Formula  Case  Functional  Remark  Hf 4f7/2 core-level shift with respect to the substrate line [eV]  Final-state contribution to the Hf 4f7/2 core-level shift relative to the substrate peak [eV]
aminated monoclinic HfO₂(001) (bridging NH₂: 3.8 nm⁻², bridging OH: 3.8 nm⁻²)  surface Hf atom (bonded to 5 O and N, and to O of the adsorbate; 1.2 Å below the adsorbate-free surface's top heavy atom) beside reacted CoCp(CO)2 (turned into C7H7CoNO2 (with NH2 from the slab, on Hf)), adsorption density 0.95 nm⁻²  r2SCAN ΔSCF on r2SCAN+rVV10 geometries  its lab check passed, but had no case like this; the surface is metastable, as it has a lower form; other products may be lower; less sure, as electrons probably drifted into a level that the hole pulls down; less sure for a transition metal in a compound  -0.14  0.09